- c-boron nitride, La substitutional on B (La_B), BTE-RTA, T = 300 K, q = +2, n_def = 1e20 cm⁻³, carrier-phonon scattering not included: PBEsol (partly with r2SCAN force constants) + T-matrix and Boltzmann transport (remark: the same calculation in r2SCAN missed its lab check on dopants that give free carriers; the defect's scattering is probably a little low; from a small supercell, whose images affect the defect strongly) ν at 50% cumulative κ_L 12 THz, phonon MFP Λ at κ_cum/κ_L = 50% 80 nm